Simulation summary

Q: What does r²SCAN give for an O atom (bonded to 3 Ga; 2.87 Å from the defect) at an O vacancy (charge +2; the missing O was bonded to 1 In and 2 Ga; nearest metals In at 2.3 Å, Ga at 2.5 Å, Zn at 2.9 Å, Ga at 3.1 Å and Ga at 3.5 Å) in amorphous InGaZnO4 with a low mass density of 5.53 g cm⁻³ (remark: not checked against measurements; a learned potential made the glass; without the cell's charged background, about 0.2 eV higher per unit of positive charge; with the core hole its sign may differ)?
A: The initial-state O 1s binding-energy shift (relative to its element's mean in the defect-free film) is 0.92 eV and the initial-state O 1s binding-energy shift (relative to the same atom without the defect) is 0.16 eV.